DFT results

Within DFT (r2SCAN), Cr4IrCoSi2 [P-4m2] (remark: doubtful) is found to have a ΔHf of -0.2 eV atom⁻¹. Within mBJ, the calcium magnesium oxide Ca3MgO12 [C2, monoclinic] is found to have an electron band mass of 2.33 m0. Ca2N2I [C2/c] was studied in DFT (PBEsol), where its volume per atom equals 19 Å^3/atom. Within rVV10, C3H3N7O3 [P-1, triclinic] (+0.8% biaxial strain parallel to (100)) (remark: doubtful) is found to have a hole effective mass (harmonic mean over directions) of 3.885 m0. Within DFT (PBEsol), Al2B6N5P3 [P3m1, trigonal] is found to have a volume per atom of 9 Å^3/atom. intermetallic RePd5 [Cmmm, orthorhombic] was studied in MACE-MPA-0 (machine-learned potential) (remark: without LO-TO splitting), where its highest-frequency Γ mode without LO–TO splitting equals 203 cm^-1. the rubidium tantalum bromide RbTaBr6 [R-3m, rhombohedral] was studied in DFT (r2SCAN), where its ΔHf equals -1.5 eV atom⁻¹. Within DFT (PBEsol), the scandium indium gallium nitride ScIn2Ga2N5 [Immm, orthorhombic] is found to have a transverse sound velocity vt of the polycrystalline aggregate of 3.609 km/s and an elastic Debye temperature θD of 537.9 K. Within B3LYP, intermetallic NaBaHgBi [F-43m, cubic] is found to have a volume per atom of 36 Å^3/atom. CrWN2 [Cm] (-2.25% biaxial strain in the (001) plane, other dimensions held) was studied in DFT-LDA, where its DOS within ~0.4 eV of EF equals 0.634 states/eV per atom and its largest local magnetic moment (spin contribution) equals 0.969 Bohr magnetons. Within DFT (PBEsol), ZrMoWO8 [Cm] (-1.5% uniaxial strain along [010]) (remark: doubtful) is found to have a hole effective mass (harmonic mean over directions) of 1.995 m0. Ti4AlC2S [P-6m2, hexagonal] was studied in DFT (PBEsol), where its volume per atom equals 13 Å^3/atom.